[RPBE at r2SCAN's lattice] 4H-SiC, F(C)-P(C) associate, 4H, q = +1, C1 defect symmetry: bond length F-Si (at the defect) = 1.695 Å